First-principles data

compound & symmetry & system & theory & remark & result \\
\hline
MnSb2Sr & P4/nmm & (101)-oriented surface, 8.1 Å thick film & DFT-PBEsol & not the ground state & mean nearest-neighbour (NN) spacing 2.790 Å; slab thickness between the outermost nuclei 6.340 Å; minimum atomic pair distance r_min 2.418 Å \\
wurtzite CdSe & - & (10-10)-oriented surface, 11.2 Å thick film & DFT (r2SCAN) & - & mean nearest-neighbour (NN) spacing 2.606 Å; slab thickness between the outermost nuclei 9.287 Å; minimum atomic pair distance r_min 2.537 Å \\
LaMgPt & P4/nmm & (100)-oriented surface, 4.2 Å thick film & DFT (r2SCAN) & - & mean nearest-neighbour (NN) spacing 2.750 Å; slab thickness between the outermost nuclei 2.873 Å; minimum atomic pair distance r_min 2.708 Å \\
Co4Pt2Cu & R-3m & (11-20) surface, 3.9 Å film & DFT-PBEsol & - & mean nearest-neighbour (NN) spacing 2.370 Å; slab thickness between the outermost nuclei 2.710 Å; minimum atomic pair distance r_min 2.182 Å \\
KLiSbTl & R3m & (11-20)-oriented surface, 4.7 Å thick film & hybrid DFT (HSE06) & - & mean nearest-neighbour (NN) spacing 2.951 Å; slab thickness between the outermost nuclei 3.376 Å; minimum atomic pair distance r_min 2.635 Å \\
NbTe3 & Cmcm & two-dimensional structure, 2 ML & r2SCAN+D3(BJ) & - & mean nearest-neighbour (NN) spacing 2.836 Å; separation of the outermost nuclei along the surface normal 11.30 Å; mean layer spacing 6.744 Å \\
Y3AlN & Cmcm & (110) surface, 13.6 Å film & DFT (r2SCAN) & - & mean nearest-neighbour (NN) spacing 2.498 Å; slab thickness between the outermost nuclei 12.67 Å; minimum atomic pair distance r_min 2.196 Å \\
Ti5Ru4Cu & P4/m & (110) surface, 14.4 Å film & DFT (r2SCAN) & - & mean nearest-neighbour (NN) spacing 2.570 Å; slab thickness between the outermost nuclei 13.34 Å; minimum atomic pair distance r_min 2.385 Å \\
Mg2Pd3Pt & Cmmm & (100)-oriented surface, 8.0 Å thick film & DFT (r2SCAN) & - & mean nearest-neighbour (NN) spacing 2.706 Å; slab thickness between the outermost nuclei 6.093 Å; minimum atomic pair distance r_min 2.677 Å \\
AuBaMg & - & (101)-cut slab, around 12 Å in thickness, indices relative to the ordered structure's axes, outermost Au exchanged for Cu & DFT-PBEsol & - & mean nearest-neighbour (NN) spacing 2.905 Å; separation of the outermost nuclei along the surface normal 10.61 Å; substituent–host nearest-neighbor distance in the film 2.550 Å \\
YNiAl3 & Pnma & (010) surface, 6.0 Å film & DFT (r2SCAN) & - & mean nearest-neighbour (NN) spacing 2.505 Å; slab thickness between the outermost nuclei 4.155 Å; minimum atomic pair distance r_min 2.341 Å \\
CaPt2GaSn & P4/nmm & (100) surface, 8.5 Å film & DFT (r2SCAN) & - & mean nearest-neighbour (NN) spacing 2.645 Å; slab thickness between the outermost nuclei 7.932 Å; minimum atomic pair distance r_min 2.478 Å \\
Ag5IrSc6 & Cmmm & (010)-oriented surface, 7.1 Å thick film & DFT (r2SCAN) & - & mean nearest-neighbour (NN) spacing 2.806 Å; slab thickness between the outermost nuclei 4.766 Å; minimum atomic pair distance r_min 2.768 Å \\
Al2O5V & Cmcm & (001)-oriented surface, 14.3 Å thick film & DFT (r2SCAN) & - & mean nearest-neighbour (NN) spacing 1.802 Å; slab thickness between the outermost nuclei 12.64 Å; minimum atomic pair distance r_min 1.672 Å \\
Co2LaPSi & I4mm & (100)-oriented surface, 3.9 Å thick film & DFT-PBEsol & - & mean nearest-neighbour (NN) spacing 2.244 Å; slab thickness between the outermost nuclei 2.805 Å; minimum atomic pair distance r_min 2.152 Å \\
CoNb2 & - & (101)-cut slab, about 10 Å thick, with iron in place of the outermost cobalt & DFT-PBEsol & - & mean nearest-neighbour (NN) spacing 2.488 Å; separation of the outermost nuclei along the surface normal 8.083 Å; substituent–host nearest-neighbor distance in the film 2.473 Å \\
BaGaZn & P6_3/mmc & (11-20)-oriented surface, 10.9 Å thick film & DFT (r2SCAN) & - & mean nearest-neighbour (NN) spacing 2.797 Å; slab thickness between the outermost nuclei 8.855 Å; minimum atomic pair distance r_min 2.435 Å \\
Zr2ZnIn & Pmmm & (110) surface, 5.0 Å film & DFT (r2SCAN) & - & mean nearest-neighbour (NN) spacing 2.888 Å; slab thickness between the outermost nuclei 3.623 Å; minimum atomic pair distance r_min 2.825 Å \\
Ag2SnSe3 & - & (010) film, about 13 Å thick ({110} on the underlying cubic axes), with S for the outermost Se & DFT-PBEsol & - & mean nearest-neighbour (NN) spacing 2.479 Å; separation of the outermost nuclei along the surface normal 10.22 Å; substituent–host nearest-neighbor distance in the film 2.386 Å \\
PtS6Sn2 & C2/m & two-dimensional structure, 1-layer & r2SCAN+D3(BJ) & - & mean nearest-neighbour (NN) spacing 2.463 Å; separation of the outermost nuclei along the surface normal 2.981 Å; unit-cell edge length a 3.617 Å; length of lattice vector b 18.69 Å \\
L12 NbRh3 & - & (311)-oriented surface, 7.0 Å thick film & DFT (r2SCAN) & - & mean nearest-neighbour (NN) spacing 2.570 Å; slab thickness between the outermost nuclei 5.685 Å; minimum atomic pair distance r_min 2.530 Å \\
AlCuNiZn & P4mm & (110)-oriented surface, 4.1 Å thick film & DFT (r2SCAN) & - & mean nearest-neighbour (NN) spacing 2.443 Å; slab thickness between the outermost nuclei 2.241 Å; minimum atomic pair distance r_min 2.390 Å \\
Br2Cl4Rb2Zr & C2/m & (010)-oriented surface, 3.6 Å thick film & hybrid DFT (HSE06) & - & mean nearest-neighbour (NN) spacing 2.705 Å; slab thickness between the outermost nuclei 3.433 Å; minimum atomic pair distance r_min 2.472 Å \\
AuCu2La & - & (11-20)-cut slab, around 9 Å in thickness, indices relative to the ordered structure's axes, outermost Au exchanged for Ag & DFT-PBEsol & - & mean nearest-neighbour (NN) spacing 2.623 Å; separation of the outermost nuclei along the surface normal 6.648 Å; substituent–host nearest-neighbor distance in the film 2.666 Å \\
MnPd4Al5 & P4/mmm & (101) surface, 11.8 Å film & DFT-PBEsol & - & mean nearest-neighbour (NN) spacing 2.542 Å; slab thickness between the outermost nuclei 11.07 Å; minimum atomic pair distance r_min 2.482 Å \\
AsIrTe & Pca2_1 & (010)-oriented surface, 6.2 Å thick film & hybrid DFT (HSE06) & - & mean nearest-neighbour (NN) spacing 2.474 Å; slab thickness between the outermost nuclei 4.547 Å; minimum atomic pair distance r_min 2.406 Å \\
Al4CuNi5 & P4/mmm & (110)-oriented surface, 6.1 Å thick film & DFT (r2SCAN) & - & mean nearest-neighbour (NN) spacing 2.404 Å; slab thickness between the outermost nuclei 4.250 Å; minimum atomic pair distance r_min 2.329 Å \\
Cu2Ti & P6_3/mmc & (10-10)-oriented surface, 4.2 Å thick film & DFT (r2SCAN) & - & mean nearest-neighbour (NN) spacing 2.432 Å; slab thickness between the outermost nuclei 2.879 Å; minimum atomic pair distance r_min 2.376 Å \\
HgS & P42/mnm & (110) surface, 12.7 Å film & DFT (r2SCAN) & - & mean nearest-neighbour (NN) spacing 2.497 Å; slab thickness between the outermost nuclei 10.31 Å; minimum atomic pair distance r_min 2.428 Å \\
AgCs2F6Sc & Fm-3m & (110)-oriented surface, 9.5 Å thick film & hybrid DFT (HSE06) & - & mean nearest-neighbour (NN) spacing 2.255 Å; slab thickness between the outermost nuclei 8.938 Å; minimum atomic pair distance r_min 1.945 Å \\
In2Sc3Te6 & C2/m & (110)-oriented surface, 17.8 Å thick film & DFT (r2SCAN) & - & mean nearest-neighbour (NN) spacing 2.905 Å; slab thickness between the outermost nuclei 17.30 Å; minimum atomic pair distance r_min 2.773 Å \\
PPd4 & I4_1/a & (110)-oriented surface, 5.4 Å thick film & DFT (r2SCAN) & - & mean nearest-neighbour (NN) spacing 2.300 Å; slab thickness between the outermost nuclei 4.089 Å; minimum atomic pair distance r_min 2.275 Å \\